Simulation summary

r2SCAN predicts that Mg5Au2 in Ibam has a plasma frequency of 6.46 eV, a rms Fermi velocity of 9.32 ×10⁵ m/s, a resistivity times mean free path of 11.7 ×10⁻¹⁶ Ω m², a lowest plasma frequency of 6.21 eV, a highest plasma frequency of 6.71 eV and a resistivity times mean free path along best axis of 10.8 ×10⁻¹⁶ Ω m².